{"compound": "fluorine on oxygen's site in a stack of monoclinic HfO2(010) sandwiched between TiN(001) electrodes", "system": "interface #1, 4.4 Å from the electrode's outermost atomic layer, in the monoclinic phase of HfO2, CN = 3 (Hf), 9.4×10¹³/cm²", "method": "DFT-HSE06", "remark": "one site in one model; includes another atom's leaving its site", "Bader electron transfer from the defect to the electrode": 0.52, "nearest-neighbour distance of the F atom (F–Hf) [Å]": 2.17, "atoms-in-molecules (AIM) net charge on the fluorine atom [e]": -0.82}